Simulation summary

Calculations on substitutional Co on the Ni site of the Σ9(221)[1$\bar{1}$0] symmetric tilt grain boundary in CsCl-type NiAl (solute coverage of 1.35 nm⁻²) with DFT-PBEsol (remark: a lower structure may exist; the solute's site lies off the boundary plane; the functionals differ on the solute's moment) yield a magnetic moment of the Co solute of 0.00 μB.